DFT results

## tetragonal TaYGe (P4/nmm, No. 129)
LDA results
formation energy: -0.66 eV/atom

## antiperovskite InLa3N
r2SCAN results
density: 6.67 g/cm³
energy above competing phases: -76 meV/atom
cohesive energy: 4.83 eV/atom
states at Fermi level: 0.44 per eV per atom
observed: density = 6.821 g/cm³ (cubic, calculated from X-ray lattice parameter)

## Zr3SiC2 (P63/mmc)
r2SCAN results
net magnetic moment: 0.00 μB/atom

## tetragonal B2AsP (I-42d, No. 122)
an optimally tuned hybrid with spin-orbit coupling results
computed band gap: 1.95 eV

## Mg5Zn6 (Cmmm), (081) surface
r2SCAN results
work function: 3.82 eV

## orthorhombic Ag2CaSr (Pmma, No. 51)
r2SCAN results
volume: 29.3 Å³/atom

## orthorhombic In2CuAsTe2 (Imm2, No. 44)
r2SCAN+rVV10 results
net magnetic moment: 0.00 μB/atom

## trigonal cerium(III) oxide (Ce2O3) (P-3m1, No. 164)
r2SCAN results
remark: the magnetic order is undecided
largest atomic moment: 0.90 μB
magnetisation: 0.00 T
lead of parallel spins over the best other order: -0.6 meV per magnetic atom